Task: estimate the r2SCAN meta-GGA result for YCuZn4 (No. 187).
Answer: shear modulus 55 GPa and Young's modulus 139 GPa